We ran r2SCAN meta-GGA on NiMn3Mo2N6 (R3m) and found that its theoretical least direct gap is 0.07 eV.
We ran HSE06 hybrid DFT on monoclinic GeWO₄ (No. 12) and found that its theoretical least direct gap is 1.62 eV and its theoretical band gap with spin-orbit coupling is 1.13 eV.
When orthorhombic Pt₂SiP₂Se (No. 29) is calculated with r²SCAN+rVV10, the theoretical least direct gap is 1.20 eV.
We ran HSE06 hybrid DFT on cubic Sr₂HfSiO₆ (No. 225) and found that its theoretical least direct gap is 5.99 eV and its theoretical band gap with spin-orbit coupling is 5.92 eV.
We ran HSE06 hybrid DFT on SiC (R3m) and found that its theoretical least direct gap is 3.96 eV. In experiments on SiC (3C, F-43m), the smallest direct gap is 6.0 eV (298 K).
We ran r2SCAN meta-GGA on Ga3BN4 (P1) and found that its theoretical least direct gap is 2.78 eV.
When Sr7H12F2 (P-6) is calculated with HSE06 hybrid DFT, the theoretical least direct gap is 4.68 eV and the theoretical band gap with spin-orbit coupling is 4.59 eV.
We ran r2SCAN meta-GGA on orthorhombic Ag2SO4 (Fddd) and found that its theoretical least direct gap is 1.89 eV.
When trigonal Mg₂CdS₃ (No. 164) is calculated with HSE06 hybrid DFT, the theoretical least direct gap is 3.43 eV.
We ran HSE06 hybrid DFT on orthorhombic TmCuO₂ (No. 58) (remark: 4f levels left out) and found that its theoretical least direct gap is 3.47 eV.
We ran HSE06 hybrid DFT on tetragonal MgSe (magnesium selenide) (No. 129) and found that its theoretical least direct gap is 2.95 eV and its theoretical band gap with spin-orbit coupling is 2.91 eV. Experimentally, MgSe (zinc blende, F-43m) has a band gap of 4.05 eV (300 K).
We ran HSE06 hybrid DFT on tetragonal Ta₂Ir₂GaSb (No. 122) and found that its theoretical least direct gap is 1.37 eV.